Simulation summary

According to optB86b-vdW, the (11-20) surface of CdHgTe2 in P3m1 (9.2 Å film) has an ionization potential (IP) of 5.31 eV. According to r2SCAN+D4, a sheet of Bi4InSbTe9 in Cm (2 layers) (remark: doubtful) has an ionization potential (IP) of 5.24 eV. According to GGA-PBE, the (11-20) surface of MgZnSe2 in P3m1 (8.2 Å film) has an ionization potential (IP) of 6.02 eV. According to GGA-PBEsol, ferroelectric orthorhombic hafnium oxide (100) (7.8 Å film) has an ionization potential (IP) of 7.23 eV. According to GGA-PBE, CuPt-ordered GaP0.5As0.5 (11-20) (8.0 Å film) has an ionization potential (IP) of 5.15 eV. According to optB88-vdW, a slab cut parallel to the (100) plane of SrZnPF (about 8 Å thick, with Cd for the outermost Zn) has an ionization potential (IP) of 3.73 eV. According to r2SCAN+rVV10, the (001) surface of RbSO2F in P21/m (20.4 Å film) has an ionization potential (IP) of 6.56 eV. At the GGA-PBEsol level, rhombohedral cadmium metastannate (0001) (20.0 Å film) shows an ionization potential (IP) of 6.41 eV. At the optB88-vdW level, the (001) surface of rock-salt TlBr in Fm-3m (13.5 Å film) shows an ionization potential (IP) of 5.57 eV. According to rVV10, a nanosheet of SnSb2Te4 in R-3m, rhombohedral (2 layers) has an ionization potential (IP) of 4.91 eV. At the GGA-PBEsol level, the (10-10) surface of Pb4S3Se in R-3m (6.1 Å film) shows an ionization potential (IP) of 4.62 eV. According to rSCAN, a nanosheet of PbPTe3 in R-3, rhombohedral (1 layer) has an ionization potential (IP) of 5.38 eV.